Computed values

compound	symmetry	theory	largest principal plasma frequency [eV]
In₂CdMg	F4̄3m, No. 216	r2SCAN+rVV10	9.08